compound  space group  case  method  remark  result  lab value
zinc blende manganese mononitride  F-43m, cubic  -  r²SCAN+rVV10  -  DOS within ~0.4 eV of EF 0.723 states/eV per atom  -
TaGeSi  C2  (001) surface, 20.0 Å film  PBEsol  -  average nearest-neighbor distance ⟨dNN⟩ 2.577 Å; slab thickness between the outermost nuclei 18.62 Å; shortest nearest-neighbor distance 2.524 Å  -
VMnP(100) slab  P4/nmm, tetragonal  6.9 Å thick film  PBE  doubtful  E_surf 2.1 J/m2  -
palladium diphosphide  C2/c, monoclinic  -  PBEsol  doubtful: it includes the strain energy of another functional's geometry  formation energy -0.5 eV/atom  -
ZrO2  Pca21  (100) surface, 5.3 Å film  PBE  -  conduction band minimum below the vacuum level 3.5 eV  ZrO2 (phase not stated): electron affinity = 2.5 eV
ordered In0.5Ga0.5N  P3m1, trigonal  neutral point defect V_Ga (site 2 of 2), vs. pure elements, 32 atoms/cell  PET-OMat-S (machine-learned potential)  -  ΔEf 6.2 eV  -
Ti3CN2(010) slab  Immm, orthorhombic  4.2 Å thick film  LDA  -  work function Φ 3.3 eV  -
In5GaAs6  Pm, monoclinic  point defect Zn_In (site 5 of 5), site fraction 1/10  PBE  -  length of lattice vector a 7.408 Å; b-axis lattice constant 4.280 Å; unit-cell parameter c 10.55 Å; average bond length at the dopant site (4 nearest neighbors) 2.497 Å; atomic volume change ΔΩ/Ω0 -2.137 %  -